{"compound": "MnCo₂B", "space_group": "Pnma, #62", "method": "DFT (PBEsol)", "mass per unit volume [g cm⁻³]": 8.166, "mean nearest-neighbour (NN) spacing [Å]": 2.050, "cell parameter a [Å]": 5.236, "unit cell dimension b [Å]": 6.484, "unit-cell parameter c [Å]": 4.399, "average distance from the Mn site to its 2 nearest neighbors [Å]": 2.133}
{"compound": "GaAl₂F₉", "space_group": "P-3m1, #164", "method": "PET-MAD-S 1.6 (machine-learned potential)", "average volume per atom [Å3/atom]": 12.2}
{"compound": "Cs₂ZnSeSO₆", "space_group": "R-3m, #166", "system": "-0.5% equibiaxial strain in (0001)", "method": "DFT (PBEsol)", "remark": "doubtful", "directional harmonic mean hole mass ⟨1/mh*⟩⁻¹ [m_0]": 6.648}
{"compound": "InGa₂N₃", "space_group": "I-4m2, #119", "system": "-2% [001] uniaxial strain", "method": "GFN1-xTB (tight binding)", "remark": "without LO-TO splitting", "top zone-centre optical mode [cm⁻¹]": 473}